Simulation summary

Within non-SCC DFTB (tight binding), 3C-silicon carbide in No. 216 (uniaxially strained by -0.5% along [001]) is found to have an energy relative to the unstrained structure of 0.291 meV per atom and an axial stress under uniaxial loading (tensile positive) of -1.769 GPa.
Within revTPSS, hexagonal RbCa₄AsO₃ in No. 187 is found to have an orientationally averaged effective hole mass (harmonic average) of 2.145 mₑ.
hexagonal AuCoAs in No. 189 (2.5 GPa) was studied in r2SCAN, where its computed energy band gap equals 0.00 eV.
Within PBEsol, TaNb2C3 in R32 is found to have a length of lattice vector a of 5.240 Å, a cell parameter along the c axis of 8.579 Å, a density ρ of 9.837 g/cm³, a mean NN distance of 2.253 Å, a shortest center-to-vertex distance in the Nb coordination polyhedron of 2.253 Å and a distance from niobium to the furthest atom in its first coordination sphere of 2.265 Å.
Within PET-OMat-S (machine-learned potential), tetragonal ordered Mo₀.₅W₀.₅O₃ in No. 123 is found to have a VRH shear modulus G of 122.2 GPa, a modulus of elasticity (Hill average) of 306.0 GPa, an elastic modulus C11 of 372.7 GPa, an elastic modulus C12 of 217.8 GPa, an elastic modulus C13 of 30.57 GPa and an elastic modulus C33 of 549.9 GPa.
Within PBE, hexagonal Na3Bi in P63/mmc is found to have a V/N of 31.8 Å³ per atom.
trigonal TiZr₂N₃ in No. 164 was studied in PBE, where its DOS within ~0.2 eV of E_F equals 0.343 states/eV per atom.
GeSi2 in C2/m (-3% biaxial strain in the (001) plane) was studied in PBEsol, where its V/N equals 20.1 Å³ per atom.
hexagonal TaGe in No. 194 (4.5 GPa) was studied in PBE, where its DOS(E_F) equals 0.497 states/eV per atom.
trigonal KEuAg₂As₂ in No. 164 was studied in PBEsol, where its V/N equals 24.4 Å³ per atom.
orthorhombic MgCuO₂ in No. 38 (at the lattice parameters of MgSnO₂) was studied in PBE+D3(BJ), where its net magnetization equals 0.16 μB per atom.
Within PET-OMat-S (machine-learned potential), tetragonal PbSi₄C₅ in No. 82 is found to have a V/N of 11.8 Å³ per atom.